DFT results

| crystal | symmetry | case | method | result |
|---|---|---|---|---|
| FeCo2 | P4/mmm | - | DFT-r2SCAN | DOS within ~0.4 eV of EF 0.648 states/eV per atom; spin polarisation of the electronic states near the Fermi level -59.03 %; largest atomic spin magnetic moment 3.019 Bohr magnetons |
| InGa2Al2N5 | I4mm | (110) surface, 4.3 Å film | DFT-r2SCAN | E_vac − E_VBM 4.42 eV |